Relaxed structures from a DFT study of SiH2I2 adsorbed on Si-terminated CoSi2(111) precovered with 9.0 Cl per nm²

They can include metastable forms and reference structures, such as a clean host or a free molecule. Learned potentials proposed many of the starting structures, and made any amorphous part.

A slab (Cl10Co36H2I2Si73), relaxed in rev-vdW-DF2 with the first 54 atoms held:
123
Lattice="11.3475 0 0 -5.6737 9.8272 0 0 0 30" pbc="T T F"
Si 0 2.184 6
Si 3.783 2.184 6
Si 7.565 2.184 6
Si -1.891 5.46 6
Si 1.891 5.46 6
Si 5.674 5.46 6
Si -3.782 8.735 6
Si 0 8.735 6
Si 3.783 8.735 6
Co 1.891 1.092 6.772
Co 5.674 1.092 6.772
Co 9.456 1.092 6.772
Co 0 4.368 6.772
Co 3.783 4.368 6.772
Co 7.565 4.368 6.772
Co -1.891 7.643 6.772
Co 1.891 7.643 6.772
Co 5.674 7.643 6.772
Si 0 0 7.544
Si 3.783 0 7.544
Si 7.565 0 7.544
Si -1.891 3.276 7.544
Si 1.891 3.276 7.544
Si 5.674 3.276 7.544
Si -3.783 6.552 7.544
Si 0 6.552 7.544
Si 3.783 6.552 7.544
Si 1.891 1.092 9.088
Si 5.674 1.092 9.088
Si 9.456 1.092 9.088
Si 0 4.368 9.088
Si 3.783 4.368 9.088
Si 7.565 4.368 9.088
Si -1.891 7.643 9.088
Si 1.891 7.643 9.088
Si 5.674 7.643 9.088
Co 0 0 9.861
Co 3.783 0 9.861
Co 7.565 0 9.861
Co -1.891 3.276 9.861
Co 1.891 3.276 9.861
Co 5.674 3.276 9.861
Co -3.783 6.552 9.861
Co 0 6.552 9.861
Co 3.783 6.552 9.861
Si 0 2.184 10.633
Si 3.783 2.184 10.633
Si 7.565 2.184 10.633
Si -1.891 5.46 10.633
Si 1.891 5.46 10.633
Si 5.674 5.46 10.633
Si -3.782 8.735 10.633
Si 0 8.735 10.633
Si 3.783 8.735 10.633
Si 5.664 3.25 12.136
Si 9.454 3.248 12.129
Si 1.895 3.263 12.144
Si -0.004 6.529 12.139
Si 3.761 6.531 12.146
Si 7.557 6.532 12.129
Si -5.663 9.813 12.137
Si -1.882 9.805 12.144
Si 1.881 9.786 12.146
Co 7.542 2.146 13.002
Co -0.004 2.169 13.015
Co 3.773 2.161 13.027
Co -1.929 5.42 12.991
Co 5.646 5.432 13.003
Co 1.862 5.455 13.046
Co -3.781 8.713 13.016
Co 3.765 8.706 13.013
Co -0.002 8.686 13.051
Si 9.461 1.076 13.505
Si 7.541 4.338 13.522
Si -0.005 4.353 13.548
Si 5.677 7.632 13.506
Si 1.89 1.077 13.556
Si 5.668 1.06 13.558
Si 3.764 4.358 13.555
Si -1.893 7.625 13.551
Si 1.905 7.635 13.648
Si 8.292 2.575 15.233
Si -1.265 5.801 15.184
Si 6.397 5.862 15.233
Si 0.752 2.637 15.309
Si 4.52 2.588 15.306
Si 2.599 5.867 15.309
Si -2.996 9.129 15.309
Si 0.725 9.11 15.315
Si 4.542 9.15 15.277
Co 2.643 1.505 15.623
Co 6.421 1.483 15.618
Co 10.235 1.516 15.55
Co 8.252 4.741 15.623
Co 4.516 4.787 15.613
Co 6.452 8.073 15.552
Co 0.682 4.852 15.681
Co -1.112 7.96 15.684
Co 2.711 8.094 15.793
Si 0.767 0.424 16.595
Si 4.549 0.391 16.636
Si 8.368 0.535 16.606
Si -1.188 3.652 16.607
Si 2.631 3.716 16.637
Si 6.409 3.681 16.631
Si -3.089 6.944 16.61
Si 4.669 6.949 16.609
Si 0.189 6.639 17.125
Cl 1.936 7.644 17.869
Cl -1.26 3.372 18.644
Cl -3.366 7.008 18.647
Cl 4.5 0.336 18.703
Cl 0.711 0.381 18.657
Cl 8.376 0.652 18.673
Cl 6.325 3.625 18.693
Cl 2.573 3.722 18.703
Cl 4.762 6.879 18.673
Cl -0.379 6.308 19.095
H 0.961 9.095 20.588
Si 0.912 8.499 21.946
I 2.381 6.533 21.97
I -1.426 7.941 22.443
H 1.391 9.442 22.989

A slab (Cl10Co36H2I2Si73), relaxed in rev-vdW-DF2 with the first 54 atoms held:
123
Lattice="11.3475 0 0 -5.6737 9.8272 0 0 0 30" pbc="T T F"
Si 0 2.184 6
Si 3.783 2.184 6
Si 7.565 2.184 6
Si -1.891 5.46 6
Si 1.891 5.46 6
Si 5.674 5.46 6
Si -3.782 8.735 6
Si 0 8.735 6
Si 3.783 8.735 6
Co 1.891 1.092 6.772
Co 5.674 1.092 6.772
Co 9.456 1.092 6.772
Co 0 4.368 6.772
Co 3.783 4.368 6.772
Co 7.565 4.368 6.772
Co -1.891 7.643 6.772
Co 1.891 7.643 6.772
Co 5.674 7.643 6.772
Si 0 0 7.544
Si 3.783 0 7.544
Si 7.565 0 7.544
Si -1.891 3.276 7.544
Si 1.891 3.276 7.544
Si 5.674 3.276 7.544
Si -3.783 6.552 7.544
Si 0 6.552 7.544
Si 3.783 6.552 7.544
Si 1.891 1.092 9.088
Si 5.674 1.092 9.088
Si 9.456 1.092 9.088
Si 0 4.368 9.088
Si 3.783 4.368 9.088
Si 7.565 4.368 9.088
Si -1.891 7.643 9.088
Si 1.891 7.643 9.088
Si 5.674 7.643 9.088
Co 0 0 9.861
Co 3.783 0 9.861
Co 7.565 0 9.861
Co -1.891 3.276 9.861
Co 1.891 3.276 9.861
Co 5.674 3.276 9.861
Co -3.783 6.552 9.861
Co 0 6.552 9.861
Co 3.783 6.552 9.861
Si 0 2.184 10.633
Si 3.783 2.184 10.633
Si 7.565 2.184 10.633
Si -1.891 5.46 10.633
Si 1.891 5.46 10.633
Si 5.674 5.46 10.633
Si -3.782 8.735 10.633
Si 0 8.735 10.633
Si 3.783 8.735 10.633
Si -1.885 3.265 12.133
Si 1.874 3.26 12.144
Si 5.668 3.266 12.128
Si 3.779 6.536 12.142
Si 7.575 6.525 12.139
Si -1.899 9.795 12.137
Si 1.888 9.801 12.134
Si 5.675 9.799 12.141
Si -0.008 6.524 12.151
Co -0.018 2.164 13.025
Co 3.755 2.158 12.996
Co 7.55 2.167 12.997
Co 1.871 5.443 13.016
Co 5.659 5.436 13.012
Co -3.789 8.692 13.03
Co -0.018 8.711 13.015
Co 3.758 8.702 13.02
Co -1.889 5.431 13.052
Si 1.88 1.06 13.525
Si 5.663 1.098 13.506
Si 9.45 1.067 13.508
Si 3.774 4.359 13.529
Si 7.559 4.36 13.528
Si 0.014 4.346 13.618
Si -1.882 7.624 13.588
Si 1.886 7.626 13.579
Si 5.668 7.627 13.55
Si 4.521 2.589 15.235
Si 8.3 2.581 15.23
Si 0.735 9.215 15.173
Si 0.739 2.552 15.297
Si -1.131 5.88 15.308
Si 2.59 5.871 15.28
Si 6.401 5.852 15.304
Si -3.028 9.098 15.317
Si 4.479 9.091 15.314
Co 2.653 1.469 15.563
Co 6.424 1.533 15.594
Co 10.206 1.466 15.561
Co 4.505 4.787 15.598
Co 8.322 4.779 15.592
Co 6.415 8.041 15.625
Co -1.07 8.077 15.702
Co 2.553 8.072 15.721
Co 0.744 4.69 15.785
Si 0.75 0.396 16.599
Si 4.535 0.46 16.613
Si 8.315 0.473 16.628
Si -1.247 3.59 16.596
Si 2.726 3.586 16.602
Si 6.428 3.694 16.616
Si -3.024 6.948 16.639
Si 4.503 6.942 16.641
Si 0.754 7.641 17.183
Cl 0.758 5.612 17.855
Cl 4.277 0.615 18.648
Cl 0.732 0.391 18.662
Cl 8.537 0.642 18.669
Cl -1.357 3.532 18.66
Cl 2.794 3.495 18.665
Cl 6.389 3.705 18.678
Cl -3.026 6.919 18.705
Cl 4.457 6.915 18.708
Cl 0.747 8.243 19.178
H -0.397 2.05 21.172
I 0.675 5.056 21.761
I 2.656 1.518 22.123
Si 0.481 2.651 22.209
H -0.075 2.477 23.575

A slab (Cl10Co36H2I2Si73), relaxed in rev-vdW-DF2 with the first 54 atoms held:
123
Lattice="11.3475 0 0 -5.6737 9.8272 0 0 0 30" pbc="T T F"
Si 0 2.184 6
Si 3.783 2.184 6
Si 7.565 2.184 6
Si -1.891 5.46 6
Si 1.891 5.46 6
Si 5.674 5.46 6
Si -3.782 8.735 6
Si 0 8.735 6
Si 3.783 8.735 6
Co 1.891 1.092 6.772
Co 5.674 1.092 6.772
Co 9.456 1.092 6.772
Co 0 4.368 6.772
Co 3.783 4.368 6.772
Co 7.565 4.368 6.772
Co -1.891 7.643 6.772
Co 1.891 7.643 6.772
Co 5.674 7.643 6.772
Si 0 0 7.544
Si 3.783 0 7.544
Si 7.565 0 7.544
Si -1.891 3.276 7.544
Si 1.891 3.276 7.544
Si 5.674 3.276 7.544
Si -3.783 6.552 7.544
Si 0 6.552 7.544
Si 3.783 6.552 7.544
Si 1.891 1.092 9.088
Si 5.674 1.092 9.088
Si 9.456 1.092 9.088
Si 0 4.368 9.088
Si 3.783 4.368 9.088
Si 7.565 4.368 9.088
Si -1.891 7.643 9.088
Si 1.891 7.643 9.088
Si 5.674 7.643 9.088
Co 0 0 9.861
Co 3.783 0 9.861
Co 7.565 0 9.861
Co -1.891 3.276 9.861
Co 1.891 3.276 9.861
Co 5.674 3.276 9.861
Co -3.783 6.552 9.861
Co 0 6.552 9.861
Co 3.783 6.552 9.861
Si 0 2.184 10.633
Si 3.783 2.184 10.633
Si 7.565 2.184 10.633
Si -1.891 5.46 10.633
Si 1.891 5.46 10.633
Si 5.674 5.46 10.633
Si -3.782 8.735 10.633
Si 0 8.735 10.633
Si 3.783 8.735 10.633
Si -1.885 3.265 12.133
Si 1.873 3.26 12.145
Si 5.667 3.266 12.128
Si 3.779 6.536 12.142
Si 7.575 6.525 12.139
Si -1.9 9.795 12.137
Si 1.888 9.801 12.134
Si 5.675 9.799 12.141
Si -0.008 6.524 12.152
Co -0.019 2.164 13.026
Co 3.754 2.159 12.996
Co 7.55 2.167 12.996
Co 1.871 5.443 13.015
Co 5.659 5.435 13.012
Co -3.789 8.692 13.03
Co -0.018 8.711 13.015
Co 3.758 8.702 13.019
Co -1.888 5.43 13.054
Si 1.879 1.06 13.527
Si 5.662 1.099 13.505
Si 9.45 1.067 13.507
Si 3.773 4.359 13.53
Si 7.56 4.359 13.529
Si 5.667 7.627 13.548
Si 0.016 4.346 13.622
Si -1.882 7.624 13.588
Si 1.886 7.626 13.579
Si 4.518 2.589 15.235
Si 8.301 2.58 15.23
Si 0.734 9.216 15.172
Si 0.738 2.551 15.3
Si 6.401 5.849 15.303
Si -1.13 5.879 15.309
Si 2.587 5.87 15.281
Si -3.028 9.098 15.316
Si 4.478 9.09 15.313
Co 2.651 1.469 15.566
Co 6.422 1.535 15.592
Co 10.205 1.465 15.561
Co 4.504 4.786 15.6
Co 8.324 4.777 15.593
Co 6.415 8.04 15.622
Co -1.069 8.078 15.702
Co 2.551 8.071 15.72
Co 0.743 4.688 15.792
Si 0.749 0.394 16.6
Si 4.535 0.461 16.612
Si 8.312 0.473 16.623
Si -1.248 3.587 16.607
Si 2.725 3.585 16.608
Si 6.427 3.694 16.615
Si -3.025 6.947 16.631
Si 4.502 6.941 16.634
Si 0.754 7.645 17.189
Cl 0.754 5.615 17.86
Cl 4.279 0.612 18.647
Cl 0.72 0.384 18.661
Cl 8.53 0.64 18.661
Cl -1.345 3.516 18.672
Cl 2.793 3.494 18.674
Cl 6.394 3.712 18.68
Cl -3.019 6.923 18.697
Cl 4.449 6.925 18.701
Cl 0.748 8.239 19.185
H 6.401 6.775 21.153
I -2.892 9.116 22.057
I 4.387 9.149 22.063
Si 6.41 7.775 22.252
H 6.407 7.131 23.59

A slab (Cl10Co36H2I2Si73), relaxed in rev-vdW-DF2 with the first 54 atoms held:
123
Lattice="11.3475 0 0 -5.6737 9.8272 0 0 0 30" pbc="T T F"
Si 0 2.184 6
Si 3.783 2.184 6
Si 7.565 2.184 6
Si -1.891 5.46 6
Si 1.891 5.46 6
Si 5.674 5.46 6
Si -3.782 8.735 6
Si 0 8.735 6
Si 3.783 8.735 6
Co 1.891 1.092 6.772
Co 5.674 1.092 6.772
Co 9.456 1.092 6.772
Co 0 4.368 6.772
Co 3.783 4.368 6.772
Co 7.565 4.368 6.772
Co -1.891 7.643 6.772
Co 1.891 7.643 6.772
Co 5.674 7.643 6.772
Si 0 0 7.544
Si 3.783 0 7.544
Si 7.565 0 7.544
Si -1.891 3.276 7.544
Si 1.891 3.276 7.544
Si 5.674 3.276 7.544
Si -3.783 6.552 7.544
Si 0 6.552 7.544
Si 3.783 6.552 7.544
Si 1.891 1.092 9.088
Si 5.674 1.092 9.088
Si 9.456 1.092 9.088
Si 0 4.368 9.088
Si 3.783 4.368 9.088
Si 7.565 4.368 9.088
Si -1.891 7.643 9.088
Si 1.891 7.643 9.088
Si 5.674 7.643 9.088
Co 0 0 9.861
Co 3.783 0 9.861
Co 7.565 0 9.861
Co -1.891 3.276 9.861
Co 1.891 3.276 9.861
Co 5.674 3.276 9.861
Co -3.783 6.552 9.861
Co 0 6.552 9.861
Co 3.783 6.552 9.861
Si 0 2.184 10.633
Si 3.783 2.184 10.633
Si 7.565 2.184 10.633
Si -1.891 5.46 10.633
Si 1.891 5.46 10.633
Si 5.674 5.46 10.633
Si -3.782 8.735 10.633
Si 0 8.735 10.633
Si 3.783 8.735 10.633
Si -1.885 3.265 12.133
Si 1.873 3.26 12.145
Si 5.667 3.266 12.128
Si 3.779 6.536 12.142
Si 7.576 6.526 12.139
Si -1.9 9.795 12.137
Si 1.888 9.801 12.134
Si 5.675 9.799 12.142
Si -0.008 6.524 12.152
Co -0.019 2.164 13.026
Co 3.754 2.159 12.996
Co 7.55 2.166 12.995
Co 1.871 5.443 13.015
Co 5.659 5.436 13.011
Co -3.789 8.692 13.031
Co -0.018 8.71 13.014
Co 3.758 8.702 13.019
Co -1.888 5.43 13.053
Si 1.88 1.06 13.528
Si 5.662 1.098 13.504
Si 9.45 1.067 13.508
Si 3.773 4.359 13.528
Si 7.56 4.359 13.527
Si 5.667 7.627 13.549
Si 0.015 4.346 13.621
Si -1.882 7.624 13.59
Si 1.886 7.626 13.579
Si 4.519 2.589 15.234
Si 8.3 2.579 15.229
Si 0.733 9.214 15.173
Si 0.738 2.551 15.3
Si -1.13 5.879 15.309
Si 2.588 5.871 15.28
Si 6.402 5.852 15.302
Si -3.029 9.098 15.318
Si 4.477 9.09 15.314
Co 2.651 1.47 15.568
Co 6.422 1.532 15.589
Co 10.205 1.465 15.562
Co 4.504 4.788 15.596
Co 8.324 4.778 15.59
Co 6.414 8.042 15.624
Co -1.071 8.076 15.705
Co 2.551 8.072 15.722
Co 0.744 4.688 15.791
Si 0.748 0.395 16.602
Si 4.534 0.46 16.613
Si 8.312 0.473 16.626
Si -1.248 3.589 16.6
Si 2.728 3.587 16.608
Si 6.428 3.693 16.604
Si -3.025 6.946 16.638
Si 4.503 6.942 16.638
Si 0.753 7.643 17.188
Cl 0.756 5.613 17.86
Cl 4.283 0.616 18.649
Cl 0.718 0.388 18.665
Cl 8.514 0.652 18.666
Cl -1.35 3.521 18.667
Cl 2.807 3.503 18.674
Cl 6.38 3.708 18.664
Cl -3.043 6.907 18.703
Cl 4.461 6.915 18.704
Cl 0.748 8.239 19.183
H 8.659 3.63 21.291
I 6.266 1.569 22.017
I 6.252 5.638 22.111
Si 7.602 3.602 22.334
H 8.176 3.572 23.703

A slab (Cl10Co36H2I2Si73), relaxed in rev-vdW-DF2 with the first 54 atoms held:
123
Lattice="11.3475 0 0 -5.6737 9.8272 0 0 0 30" pbc="T T F"
Si 0 2.184 6
Si 3.783 2.184 6
Si 7.565 2.184 6
Si -1.891 5.46 6
Si 1.891 5.46 6
Si 5.674 5.46 6
Si -3.782 8.735 6
Si 0 8.735 6
Si 3.783 8.735 6
Co 1.891 1.092 6.772
Co 5.674 1.092 6.772
Co 9.456 1.092 6.772
Co 0 4.368 6.772
Co 3.783 4.368 6.772
Co 7.565 4.368 6.772
Co -1.891 7.643 6.772
Co 1.891 7.643 6.772
Co 5.674 7.643 6.772
Si 0 0 7.544
Si 3.783 0 7.544
Si 7.565 0 7.544
Si -1.891 3.276 7.544
Si 1.891 3.276 7.544
Si 5.674 3.276 7.544
Si -3.783 6.552 7.544
Si 0 6.552 7.544
Si 3.783 6.552 7.544
Si 1.891 1.092 9.088
Si 5.674 1.092 9.088
Si 9.456 1.092 9.088
Si 0 4.368 9.088
Si 3.783 4.368 9.088
Si 7.565 4.368 9.088
Si -1.891 7.643 9.088
Si 1.891 7.643 9.088
Si 5.674 7.643 9.088
Co 0 0 9.861
Co 3.783 0 9.861
Co 7.565 0 9.861
Co -1.891 3.276 9.861
Co 1.891 3.276 9.861
Co 5.674 3.276 9.861
Co -3.783 6.552 9.861
Co 0 6.552 9.861
Co 3.783 6.552 9.861
Si 0 2.184 10.633
Si 3.783 2.184 10.633
Si 7.565 2.184 10.633
Si -1.891 5.46 10.633
Si 1.891 5.46 10.633
Si 5.674 5.46 10.633
Si -3.782 8.735 10.633
Si 0 8.735 10.633
Si 3.783 8.735 10.633
Si -1.885 3.265 12.133
Si 1.873 3.26 12.145
Si 5.667 3.266 12.129
Si 3.78 6.536 12.142
Si 7.575 6.525 12.139
Si -1.9 9.795 12.137
Si 1.888 9.801 12.134
Si 5.675 9.8 12.141
Si -0.008 6.524 12.151
Co -0.019 2.165 13.026
Co 3.755 2.159 12.996
Co 7.549 2.166 12.997
Co 1.871 5.443 13.014
Co 5.659 5.436 13.012
Co -3.789 8.692 13.03
Co -0.018 8.71 13.015
Co 3.758 8.702 13.02
Co -1.889 5.429 13.053
Si 1.879 1.061 13.525
Si 5.662 1.098 13.506
Si 9.45 1.067 13.508
Si 3.773 4.359 13.529
Si 7.559 4.359 13.528
Si 5.668 7.627 13.55
Si 0.016 4.346 13.622
Si -1.883 7.623 13.587
Si 1.886 7.625 13.578
Si 4.518 2.589 15.234
Si 8.299 2.58 15.232
Si 0.736 9.214 15.172
Si 0.736 2.553 15.3
Si -1.132 5.878 15.309
Si 2.588 5.869 15.28
Si 6.402 5.852 15.304
Si -3.028 9.098 15.315
Si 4.479 9.091 15.314
Co 2.649 1.471 15.563
Co 6.421 1.532 15.597
Co 10.204 1.467 15.562
Co 4.505 4.787 15.599
Co 8.322 4.778 15.592
Co 6.415 8.042 15.624
Co -1.07 8.075 15.698
Co 2.553 8.07 15.72
Co 0.742 4.689 15.794
Si 0.749 0.396 16.602
Si 4.533 0.458 16.602
Si 8.313 0.471 16.626
Si -1.249 3.589 16.608
Si 2.726 3.587 16.605
Si 6.427 3.694 16.61
Si -3.024 6.949 16.638
Si 4.503 6.942 16.64
Si 0.754 7.644 17.185
Cl 0.756 5.616 17.863
Cl 4.228 0.578 18.634
Cl 0.718 0.393 18.663
Cl 8.54 0.636 18.665
Cl -1.353 3.523 18.671
Cl 2.802 3.495 18.671
Cl 6.399 3.72 18.675
Cl -3.027 6.924 18.703
Cl 4.462 6.919 18.706
Cl 0.736 8.251 19.173
H 6.524 1.248 20.817
H 4.584 2.722 21.192
Si 5.491 1.704 21.78
I -1.541 9.586 22.418
I 6.634 2.714 23.697
